{"compound": "BaB2O3F2", "space_group": "P21", "system": "start: r²SCAN", "method": "G0W0@r2SCAN", "smallest direct energy gap from single-shot GW with r²SCAN orbitals and eigenvalues [eV]": 10.81, "lowest direct bandgap relative to the fundamental bandgap (one-shot GW from r2SCAN) [eV]": 0.26}
{"compound": "MnNiBe2P", "space_group": "P4/nmm", "method": "r2SCAN+rVV10", "site magnetic moment (max.) [Bohr magnetons]": 3.27, "volume magnetization μ_0M [T]": 0.00, "absolute value of the spin polarization at E_F [%]": 0.0, "E(lowest non-FM order) − E(FM) [meV per magnetic atom]": -103}
{"compound": "RaBaSiSeS3", "space_group": "Pnma, #62", "method": "r2SCAN+rVV10", "atomic volume [Å3/atom]": 28.2}
{"compound": "Mg5TeO6(TeO3)2", "space_group": "R3", "method": "r2SCAN+rVV10", "enthalpy of formation [eV atom⁻¹]": -2.15}
{"compound": "RbTaSe3", "space_group": "P63mc, #186", "method": "HSE06", "calculated band-gap energy [eV]": 0.22}
{"compound": "LaNiSi3", "space_group": "I4mm, #107", "method": "r²SCAN", "mass density [g/cm³]": 5.52, "energy relative to competing phases [meV/atom]": 1, "cohesion energy [eV atom⁻¹]": 5.18, "electronic density of states at the Fermi level N(E_F) [per eV per atom]": 0.21}
{"compound": "Li2NdIn", "space_group": "Fm-3m, #225", "method": "r2SCAN, quasi-harmonic to first order", "r²SCAN orientation-averaged coefficient of linear thermal expansion at 300 K [ppm/K]": 19.9, "r2SCAN-calculated mean Grüneisen constant at 300 K": 1.43, "thermal pressure coefficient αK_T at 300 K calculated with r²SCAN [MPa/K]": 2.50}
{"compound": "Th2BeSiC", "space_group": "R3m, #160", "system": "without spin polarization", "method": "r²SCAN", "enthalpy of formation [eV atom⁻¹]": -0.57}
{"compound": "LiCoBO3", "space_group": "Cc", "method": "r²SCAN", "atomic volume [Å3/atom]": 10.3}
{"compound": "KNiO2", "space_group": "P41212, #92", "method": "r²SCAN", "enthalpy of formation [eV atom⁻¹]": -1.26}
{"compound": "KBaLaI6", "space_group": "P312, #149", "method": "HSE06", "calculated band-gap energy [eV]": 4.51}
{"compound": "AlCrO3", "space_group": "R-3", "method": "r²SCAN", "shear modulus [GPa]": 140, "modulus of elasticity in tension [GPa]": 353}
{"compound": "NaYTe2", "space_group": "R-3m", "method": "r²SCAN", "atomic volume [Å3/atom]": 31.8}
{"compound": "Er2Ir6B", "space_group": "Cm, #8", "method": "PBE", "mass density [g/cm³]": 17.01, "energy relative to competing phases [meV/atom]": 32, "electronic density of states at the Fermi level N(E_F) [per eV per atom]": 0.77}
{"compound": "TlCuMgSe2", "space_group": "I-4m2, #119", "method": "r²SCAN", "calculated band-gap energy [eV]": 1.34}
{"compound": "GaSi8P", "space_group": "R3m, #160", "method": "r²SCAN", "enthalpy of formation [eV atom⁻¹]": -0.09}
{"compound": "Mn5Ge3B", "space_group": "P63/mcm", "method": "r²SCAN", "total magnetic moment per atom [μ_B/atom]": 1.47}
{"compound": "Heusler LiPd2Si", "method": "r²SCAN", "mass density [g/cm³]": 8.00, "cohesion energy [eV atom⁻¹]": 4.29, "electronic density of states at the Fermi level N(E_F) [per eV per atom]": 0.38}
{"compound": "MnAl2BO6", "space_group": "P21, #4", "method": "r2SCAN+U", "site magnetic moment (max.) [Bohr magnetons]": 3.22, "volume magnetization μ_0M [T]": 0.00, "E(lowest non-FM order) − E(FM) [meV per magnetic atom]": -18}
{"compound": "RhO(OH)", "space_group": "R3m, #160", "system": "without spin polarization", "method": "r2SCAN+U+rVV10", "atomic volume [Å3/atom]": 9.2}
{"compound": "Sr2YBiO6", "space_group": "Fm-3m, #225", "method": "PBE", "mass density [g/cm³]": 6.01, "cohesion energy [eV atom⁻¹]": 5.20}
{"compound": "Cu2WO4", "space_group": "Fmm2, #42", "method": "r²SCAN", "high-frequency dielectric constant ε_∞ (r2SCAN)": 7.60}
{"compound": "KNaCr2F6", "space_group": "P21, #4", "method": "PBE", "calculated direct band gap [eV]": 0.32}
{"compound": "filled skutterudite SrRu4Sb12", "experiment": "band gap = 0 eV (filled skutterudite, a metal, no gap)", "method": "HSE06", "calculated band-gap energy [eV]": 0.00}